Simulation summary

DFT-r2SCAN predicts that TaNbMo2Ir4Si4 (Pm) (remark: doubtful) has a volume of 15 Å³/atom. DFT-PBEsol gives K2AgAuO4 (P-1) a volume of 16 Å³/atom. DFT-r2SCAN gives Nb3W5 (Im-3m) a volume of 17 Å³/atom. PET-OMat-S+D3(BJ) (machine-learned potential) gives Cs2Y2Cd2Te5Se (Amm2) a volume of 35 Å³/atom.